Simulation summary

Task: estimate the revTPSS result for EuYN2 [P-6m2] (at 5 GPa).
Answer: net moment 1.50 μB/atom

Q: What does DFT (r2SCAN) give for NaMn2Si3O9 [P-1]?
A: The net moment is 0.60 μB/atom.